Computed values

mercury chromite [Fd-3m] / GGA-PBE / rigidity modulus: 44 GPa / Young's modulus (Y): 120 GPa
marcasite-type iron diselenide / r²SCAN / rigidity modulus: 102 GPa / Young's modulus (Y): 240 GPa
CoAsO4 [Cmmm], no spin / r2SCAN+U / rigidity modulus: 153 GPa / Young's modulus (Y): 385 GPa
orthorhombic perovskite lutetium cobalt oxide / r²SCAN / rigidity modulus: 114 GPa / Young's modulus (Y): 294 GPa